First-principles data

* magnesium indium selenide (MgIn2Se4) [Fd-3m]: HSE atomic volume 25.9 Å^3/atom
* SrCdSi (strontium cadmium silicide) [P63/mmc]: HSE formation energy per atom -0.38 eV per atom
* Ba3SiO [Imma]: PET-OMAD-S (machine-learned potential) atomic volume 29.7 Å^3/atom
* WRu3Si4 (tungsten ruthenium silicide) [R3]: HISS atomic volume 13.0 Å^3/atom